First-principles data

Within r2SCAN, Sr$_2$RhTeO$_6$ (space group C2/m) is found to have an EFG V$_{zz}$ (Sr) of -6.80 ×10²¹ V/m², a η$_Q$(Sr) of 0.39, a Sr quadrupolar coupling magnitude of 50.2 MHz, a highest zero-field quadrupole resonance frequency of the Sr nuclei of 8.25 MHz, an EFG V$_{zz}$ (Rh) of -27.8 ×10²¹ V/m² and a η$_Q$(Rh) of 0.07. Within r2SCAN, Ba$_4$O$_3$F (space group Pm-3m) is found to have a ΔE$_f$ of -2.77 eV atom⁻¹.